transition-state theory on r2SCAN+rVV10 predicts that the reaction Mo(CO)6 → Mo(CO)5* + CO at a full inhibitor layer of acetic acid (bound by AcOH + OH* → C2H3O2* + H2O; 3.4 per nm²), less one molecule per cell, on amorphous SiO2 with 4.1 OH per nm² (1.45 nm² cell, gas at 10 Pa) (remark: not checked against measurements; one patch of a glass that a learned potential made; the slab has a lower form; with estimated vibrations) has a log10 of the rate constant of desorption of the gaseous product in s⁻¹ (250 °C) of 12.4 and a log10 of the reaction probability per collision (250 °C) of -11.5.